A tungsten atom occupying a hafnium lattice site neighboring an aluminum atom occupying a zirconium lattice site in ordered Hf0.5Zr0.5O2 (Pc) (polar orthorhombic phase, Hf and Zr in alternate (001) planes, charge -1, spin 1, about C1 symmetry, nucleus: Zr with 7 O at 2.04 to 2.28 Å, 3.46 Å from the atom with the most spin) was studied in r2SCAN on HSE06 geometries (remark: hardly checked against measurements for such a metal; the isotropic part lacks core polarization; in a test radical the isotropic part was over 25% off the all-electron value), where its axial hyperfine parameter b of ⁹¹Zr (defined by A∥ = a + 2b) equals -0.31 MHz.
Fluorine in an interstitial position neighboring a germanium atom occupying a zirconium lattice site in baddeleyite (ZrO2) (charge 0, spin 1/2, about C1 symmetry, nucleus: Zr with 8 O at 2.05 to 2.38 Å, 2.23 Å from the atom with the most spin) was studied in HSE06 (remark: a lower, rearranged state exists; the isotropic part lacks core polarization), where its axial hyperfine parameter b of ⁹¹Zr (defined by A∥ = a + 2b) equals 0.41 MHz.